DFT results

| Compound | Symmetry | Theory | Calculated bandgap [eV] |
|---|---|---|---|
| GeSi8C | R3m | HSE06 hybrid DFT | 0.0 |
| Au2Cu2SnSb | R3m | HSE06 hybrid DFT | 0.0 |